Simulation summary

Q: What does PBEsol+DMFT give for the (100) surface of NbAu [Cmme] (3.6 Å film)?
A: The largest paramagnetic-state d-shell local moment at long times is 0.205 μB, the maximum equal-time d-shell moment is 1.790 μB and the effective mass enhancement is 1.161.

Task: estimate the DFT-r2SCAN result for a (110)-oriented surface of HfScZn2 [Fm-3m, no. 225] (6.9-Å-thick slab).
Answer: surface formation energy 1.63 J/m2

Q: What does DFT-HSE06 give for the point defect Sn_Mo in molybdenum trioxide-II [P21/m, no. 11] (on 1 of 8 sublattice sites)?
A: The calculated maximum gap around the Fermi energy is 2.387 eV, the calculated HOMO-LUMO gap is 2.387 eV, the net μ_spin per cell is 2 μB and the largest single-site spin moment (m_max) is 0.862 μB.
As measured, undoped MoO3 (Pnma) has an optical gap of 3.05 eV.

Q: What does r2SCAN+D4 give for the point defect As_Se (next to 2 Cd and 2 Zn) in Cd2Se3Zn [Imm2, no. 44] (on 1 of 15 sublattice sites)?
A: The substitution energy E_sub is 2.24 eV.

Q: What does DFT-r2SCAN give for a (11-20)-oriented surface of CdEuPb [P63mc, no. 186] (7.5-Å-thick slab)?
A: The total magnetic moment per atom is 2.35 μ_B/atom.

Q: What does DFT-HSE06 give for a (001) surface slab of MgO4Ru (~8 Å thick ({101} of the parent tetragonal lattice), outermost O replaced by S) (remark: doubtful)?
A: The E_vac − E_CBM is 5.89 eV.

Task: estimate the rMS-RPBEl result for a vanadium-on-Sn substitution in CdPSbSn [I212121, no. 24] (on 1 of 8 sublattice sites).
Answer: net μ_spin per cell 1.027 μB and largest single-site spin moment (m_max) 1.648 μB

Task: estimate the MGGAC result for K2MgSnTe4 [I-42m, no. 121].
Answer: calculated maximum gap around the Fermi energy 1.848 eV and calculated HOMO-LUMO gap 1.848 eV

Task: estimate the DFT-HSE06 result for Ca2IrSi [R3m, no. 160].
Answer: average DOS within approximately ±0.4 eV of the Fermi level 0.592 states/eV per atom

Q: What does PET-OMat-S (machine-learned potential) give for CuNi2Y [R-3m, no. 166]?
A: The VRH shear modulus G is 36.31 GPa, the Young's modulus (Voigt–Reuss–Hill average) is 96.76 GPa, the elastic modulus C11 is 189.2 GPa, the elastic modulus C12 is 84.05 GPa, the elastic modulus C13 is 49.35 GPa and the elastic modulus C33 is 140.7 GPa.

Task: estimate the DFT-HSE06 result for Pt4Pd5In4 [P-1].
Answer: average DOS within approximately ±0.4 eV of the Fermi level 0.319 states/eV per atom

Q: What does DFT-r2SCAN give for Co substituting for Fe (3-fold site) in Fe2SnBiO6 [R3] (1 in 8) (remark: not the ground state)?
A: The substitution energy E_sub is 0.58 eV.